DFT results

According to r2SCAN + transition-state theory, oxygen vacancy in amorphous indium–gallium–zinc oxide (In:Ga:Zn atomic ratio 3:1:2) (averaged across sites) (remark: a learned potential made the glass; not checked against measurements) has a log10 of the lowest-barrier hop's rate per second (charge +2, the vacancy moves, at 100 °C) of 4.6, a log10 of the lowest-barrier hop's rate per second (charge +2, the vacancy moves, at 250 °C) of 7.0 and a log10 of the lowest-barrier hop's rate per second (charge +2, the vacancy moves, at 400 °C) of 8.3.
According to HSE06 + transition-state theory with r2SCAN prefactors, interstitial H in a non-crystalline In-Ga-Zn mixed oxide (In:Ga:Zn = 5:1:3 by moles of metal) (averaged across sites) (remark: a learned potential made the glass; not checked against measurements) has a log10 of the lowest-barrier hop's rate per second (charge +1, the proton moves to another O, at 100 °C) of 3.9, a log10 of the lowest-barrier hop's rate per second (charge +1, the proton moves to another O, at 250 °C) of 6.7 and a log10 of the lowest-barrier hop's rate per second (charge +1, the proton moves to another O, at 400 °C) of 8.0.
According to DD-PBE0 + transition-state theory with r2SCAN prefactors, oxygen vacancy in amorphous Ga–Zn–O (Ga:Zn = 2:1) (averaged across sites) (remark: a learned potential made the glass; not checked against measurements) has a log10 of the lowest-barrier hop's rate per second (charge +2, the vacancy moves, at 100 °C) of 1.9, a log10 of the lowest-barrier hop's rate per second (charge +2, the vacancy moves, at 250 °C) of 5.1 and a log10 of the lowest-barrier hop's rate per second (charge +2, the vacancy moves, at 400 °C) of 6.9.
According to HISS + transition-state theory with r2SCAN prefactors, hydrogen interstitial (H_i) in amorphous In-Zn oxide with In:Zn = 1:1 (averaged across sites) (remark: a learned potential made the glass; not checked against measurements) has a log10 of the lowest-barrier hop's rate per second (charge +1, the proton moves to another O, at 100 °C) of 3.7, a log10 of the lowest-barrier hop's rate per second (charge +1, the proton moves to another O, at 250 °C) of 6.3 and a log10 of the lowest-barrier hop's rate per second (charge +1, the proton moves to another O, at 400 °C) of 7.7.
At the HSE06 (relaxed in HSE06) + transition-state theory with r2SCAN prefactors level, hydrogen interstitial (H_i) in amorphous In-Ga oxide with In:Ga = 1:5 (averaged across sites) (remark: a learned potential made the glass; not checked against measurements; a larger cell would probably lower r2SCAN's barrier at some sites) shows a log10 of the lowest-barrier hop's rate per second (charge -1, from H on metal to a hydroxyl, at 100 °C) of -2.1, a log10 of the lowest-barrier hop's rate per second (charge -1, from H on metal to a hydroxyl, at 250 °C) of 2.3 and a log10 of the lowest-barrier hop's rate per second (charge -1, from H on metal to a hydroxyl, at 400 °C) of 4.9.
According to HISS + transition-state theory with r2SCAN prefactors, oxygen vacancy in amorphous indium–gallium–zinc oxide (In:Ga:Zn atomic ratio 1:1:4) (averaged across sites) (remark: a learned potential made the glass; not checked against measurements; in r2SCAN it would probably ionise first at most sites; a larger cell would probably lower r2SCAN's barrier at most sites) has a log10 of the lowest-barrier hop's rate per second (charge 0, the vacancy moves, at 100 °C) of -15.5, a log10 of the lowest-barrier hop's rate per second (charge 0, the vacancy moves, at 250 °C) of -7.0 and a log10 of the lowest-barrier hop's rate per second (charge 0, the vacancy moves, at 400 °C) of -2.3.
At the r2SCAN + transition-state theory level, an O vacancy holding two H in amorphous In-Zn oxide (In:Zn = 1:2) (mean over sites) (remark: a learned potential made the glass; not checked against measurements) shows a log10 of the lowest-barrier hop's rate per second (charge 0, H moves among the metals, at 100 °C) of 6.2, a log10 of the lowest-barrier hop's rate per second (charge 0, H moves among the metals, at 250 °C) of 8.3 and a log10 of the lowest-barrier hop's rate per second (charge 0, H moves among the metals, at 400 °C) of 9.4.
According to r2SCAN + transition-state theory, an interstitial H2 molecule in amorphous In-Ga-Zn oxide (In:Ga:Zn = 5:1:6) (mean over sites beside voids) (remark: a learned potential made the glass; not checked against measurements) has a log10 of the lowest-barrier hop's rate per second (charge 0, H2 moves to another place, at 100 °C) of -0.7, a log10 of the lowest-barrier hop's rate per second (charge 0, H2 moves to another place, at 250 °C) of 3.1 and a log10 of the lowest-barrier hop's rate per second (charge 0, H2 moves to another place, at 400 °C) of 5.2.
At the DD-PBE0 + transition-state theory with r2SCAN prefactors level, an O vacancy in amorphous InGaZnO4 of low density (5.24 g/cm³) (mean over sites) (remark: a learned potential made the glass; not checked against measurements; in r2SCAN it would probably ionise first at most sites; a larger cell would probably lower r2SCAN's barrier at most sites) shows a log10 of the lowest-barrier hop's rate per second (charge 0, the vacancy moves, at 100 °C) of -7.5, a log10 of the lowest-barrier hop's rate per second (charge 0, the vacancy moves, at 250 °C) of -1.4 and a log10 of the lowest-barrier hop's rate per second (charge 0, the vacancy moves, at 400 °C) of 2.0.
At the r2SCAN + transition-state theory level, interstitial H in a non-crystalline In-Ga-Zn mixed oxide (In:Ga:Zn = 1:4:1 by moles of metal) (averaged across sites) (remark: a learned potential made the glass; not checked against measurements) shows a log10 of the lowest-barrier hop's rate per second (charge +1, the proton moves to another O, at 100 °C) of 5.1, a log10 of the lowest-barrier hop's rate per second (charge +1, the proton moves to another O, at 250 °C) of 7.4 and a log10 of the lowest-barrier hop's rate per second (charge +1, the proton moves to another O, at 400 °C) of 8.6.
At the HISS + transition-state theory with r2SCAN prefactors level, hydrogen interstitial (H_i) in amorphous In-Zn oxide with In:Zn = 5:1 (averaged across sites) (remark: a learned potential made the glass; not checked against measurements) shows a log10 of the lowest-barrier hop's rate per second (charge +1, the proton moves to another O, at 100 °C) of 4.2, a log10 of the lowest-barrier hop's rate per second (charge +1, the proton moves to another O, at 250 °C) of 6.7 and a log10 of the lowest-barrier hop's rate per second (charge +1, the proton moves to another O, at 400 °C) of 8.1.
At the HISS + transition-state theory with r2SCAN prefactors level, hydrogen interstitial (H_i) in amorphous In-Ga oxide with In:Ga = 1:2 (averaged across sites) (remark: a learned potential made the glass; not checked against measurements) shows a log10 of the lowest-barrier hop's rate per second (charge +1, the proton moves to another O, at 100 °C) of 2.8, a log10 of the lowest-barrier hop's rate per second (charge +1, the proton moves to another O, at 250 °C) of 5.4 and a log10 of the lowest-barrier hop's rate per second (charge +1, the proton moves to another O, at 400 °C) of 7.1.
According to HSE06 + transition-state theory with r2SCAN prefactors, an O vacancy holding one H in amorphous In-Ga-Zn oxide (In:Ga:Zn = 3:1:1) (mean over sites) (remark: a learned potential made the glass; not checked against measurements; in r2SCAN it would probably ionise first at some sites) has a log10 of the lowest-barrier hop's rate per second (charge +1, from H on metal to a hydroxyl, at 100 °C) of -0.7, a log10 of the lowest-barrier hop's rate per second (charge +1, from H on metal to a hydroxyl, at 250 °C) of 3.2 and a log10 of the lowest-barrier hop's rate per second (charge +1, from H on metal to a hydroxyl, at 400 °C) of 5.5.
According to HSE06 + transition-state theory with r2SCAN prefactors, interstitial H in a non-crystalline In-Ga-Zn mixed oxide (In:Ga:Zn = 10:1:1 by moles of metal) (averaged across sites) (remark: a learned potential made the glass; not checked against measurements; in r2SCAN it would probably ionise first at some sites) has a log10 of the lowest-barrier hop's rate per second (charge -1, H moves among the metals, at 100 °C) of 1.9, a log10 of the lowest-barrier hop's rate per second (charge -1, H moves among the metals, at 250 °C) of 5.1 and a log10 of the lowest-barrier hop's rate per second (charge -1, H moves among the metals, at 400 °C) of 6.9.
According to HSE06 (relaxed in HSE06) + transition-state theory with r2SCAN prefactors, an O vacancy that has trapped two H in amorphous In–Ga–Zn oxide of composition In:Ga:Zn = 2:1:2 (averaged across sites) (remark: a learned potential made the glass; not checked against measurements; a larger cell would probably lower r2SCAN's barrier at some sites) has a log10 of the lowest-barrier hop's rate per second (charge 0, from two H on metals to one H on metal and a hydroxyl, at 100 °C) of -2.5, a log10 of the lowest-barrier hop's rate per second (charge 0, from two H on metals to one H on metal and a hydroxyl, at 250 °C) of 2.0 and a log10 of the lowest-barrier hop's rate per second (charge 0, from two H on metals to one H on metal and a hydroxyl, at 400 °C) of 4.5.
At the HSE06 (relaxed in HSE06) + transition-state theory with r2SCAN prefactors level, molecular H2 at an interstitial site in a-In-Zn-O (In:Zn atomic ratio 1:3) (mean over near-void sites) (remark: a learned potential made the glass; not checked against measurements) shows a log10 of the lowest-barrier hop's rate per second (charge 0, H2 moves to another place, at 100 °C) of 0.6, a log10 of the lowest-barrier hop's rate per second (charge 0, H2 moves to another place, at 250 °C) of 4.1 and a log10 of the lowest-barrier hop's rate per second (charge 0, H2 moves to another place, at 400 °C) of 6.0.
According to DD-PBE0 + transition-state theory with r2SCAN prefactors, a single H substituting for one O in amorphous Ga–Zn oxide of composition Ga:Zn = 1:1 (averaged across sites) (remark: a learned potential made the glass; not checked against measurements) has a log10 of the lowest-barrier hop's rate per second (charge +1, from H on metal to a hydroxyl, at 100 °C) of -6.1, a log10 of the lowest-barrier hop's rate per second (charge +1, from H on metal to a hydroxyl, at 250 °C) of -0.6 and a log10 of the lowest-barrier hop's rate per second (charge +1, from H on metal to a hydroxyl, at 400 °C) of 2.6.
According to HISS + transition-state theory with r2SCAN prefactors, a single H substituting for one O in amorphous In–Zn oxide of composition In:Zn = 2:1 (averaged across sites) (remark: a learned potential made the glass; not checked against measurements; in r2SCAN it would probably ionise first at some sites) has a log10 of the lowest-barrier hop's rate per second (charge +1, from H on metal to a hydroxyl, at 100 °C) of -4.5, a log10 of the lowest-barrier hop's rate per second (charge +1, from H on metal to a hydroxyl, at 250 °C) of 0.5 and a log10 of the lowest-barrier hop's rate per second (charge +1, from H on metal to a hydroxyl, at 400 °C) of 3.3.
At the HSE06 (relaxed in HSE06) + transition-state theory with r2SCAN prefactors level, a single H substituting for one O in amorphous In–Ga oxide of composition In:Ga = 3:1 (averaged across sites) (remark: a learned potential made the glass; not checked against measurements; in r2SCAN it would probably ionise first at some sites) shows a log10 of the lowest-barrier hop's rate per second (charge +1, from H on metal to a hydroxyl, at 100 °C) of -1.8, a log10 of the lowest-barrier hop's rate per second (charge +1, from H on metal to a hydroxyl, at 250 °C) of 2.5 and a log10 of the lowest-barrier hop's rate per second (charge +1, from H on metal to a hydroxyl, at 400 °C) of 4.9.
According to DD-PBE0 + transition-state theory with r2SCAN prefactors, O-vacancy defect in amorphous Ga2O3 (averaged across sites) (remark: a learned potential made the glass; not checked against measurements) has a log10 of the lowest-barrier hop's rate per second (charge +2, the vacancy moves, at 100 °C) of 4.8, a log10 of the lowest-barrier hop's rate per second (charge +2, the vacancy moves, at 250 °C) of 7.1 and a log10 of the lowest-barrier hop's rate per second (charge +2, the vacancy moves, at 400 °C) of 8.4.